{"formula": "the reaction CNC(CH3)NC* → CH3CNC* + CN* on Ru(0001)", "xc": "optB88-vdW//rev-vdW-DF2", "remark": "not checked against measurements", "surface reaction energy ΔE, each adsorbate in its own cell [eV]": 0.54}
{"formula": "amorphous SiO2 surface with an OH density of 4.1 nm⁻²", "case": "reaction Ru(tmm)(CO)3 → Ru(tmm)(CO)2* + CO (Ru(tmm)(CO)3 = tricarbonyl(trimethylenemethane)ruthenium) at a full inhibitor layer of HCOOH (bound by HCOOH + OH* → CHO2* + H2O; 4.1 per nm²), supercell area of 1.45 nm²", "xc": "rev-vdW-DF2//r²SCAN+rVV10", "remark": "not checked against measurements; one patch of a glass that a learned potential made; the separated products may be too high; the slab has a lower form", "energy of the separated products relative to the separated reactants [eV]": 1.51}
{"formula": "CCC(C)O(ads) → CCO(ads) + C2(ads) on Mo(321)", "xc": "optB88-vdW//rev-vdW-DF2", "remark": "not checked against measurements", "surface reaction energy ΔE, each adsorbate in its own cell [eV]": -0.48}